The point defect Ar_{i} in tungstenite (WS2) (P63/mmc) was studied in DD-RSH-CAM, where its Ar–S nearest-neighbour bond length for charge 0 equals 2.65 angstrom.